First-principles data

A copper–sulfur defect pair (Cu_Ga–S_As) in gallium arsenide (GaAs) (charge -1, atom: Cu with 1 S at 2.35 Å and 3 As at 2.37 Å, part of the defect) was studied in r2SCAN ΔSCF (remark: such values missed their lab check, which had only other elements; one k-point can split like atoms by about 0.3 eV), where its Cu 2p core-level shift with respect to Cu_Ga in the -2 charge state equals 0.27 eV, its initial-state contribution to the Cu 2p core-level shift relative to substitutional Cu on the Ga site in charge state -2 equals 0.12 eV and its core-hole screening contribution to the Cu 2p binding-energy shift with respect to substitutional Cu_Ga with charge -2 equals 0.15 eV.
Within r2SCAN+rVV10, the band of the bend of OH bonded to two Hf (the 3rd highest in wavenumber of 5 such; one mode per cell) at the reacting site after the step O-H* + (O)2HfCl2* → (O)3HfCl* + HCl (earlier: HfCl4 binds at O-H and loses Cl as HCl, then the grafted group loses Cl as HCl to another O-H; one surface proton had also moved) on hydroxylated monoclinic HfO2(001) slab carrying 7.6 bridging OH groups per square nanometer (1.1 nm² cell) (remark: not checked against measurements; the product may have lower forms) is found to have an integrated IR absorption intensity per cell, polarised along the surface normal of 1.8 km/mol.
A Ga atom (bonded to 4 O at 1.80 to 1.89 Å) in amorphous multicomponent oxide with In, Ga and Zn cations in a mole ratio of 1:4:1 (defect-free, quenched sample 5) was studied in HSE06 on r2SCAN geometries (remark: such values missed their lab check; a learned potential made the glass; the sign means little, as η is near 1), where its ⁷¹Ga quadrupole coupling constant (C_Q) equals 20.2 MHz.
A boron–copper defect pair (B_Si–Cu_i) in quartz (SiO2) in P3221 (net spin 1 μB at charge -1 and 0 μB at charge -2, in a metastable form at charge -1) was studied in r2SCAN (remark: it has rearranged away from the named sites; one charge is never the lowest (negative U)), where its mass-weighted lattice relaxation ΔQ between the -1 and -2 charge states equals 4.80 amu^½ Å and its largest atomic displacement between the -1 and -2 charge states equals 0.38 Å.